DFT results

According to PET-OMat-S (machine-learned potential), LaCu₂P₂ (I4/mmm) (remark: without LO-TO splitting) has a maximum zone-center phonon frequency (no LO-TO splitting) of 272 cm^-1.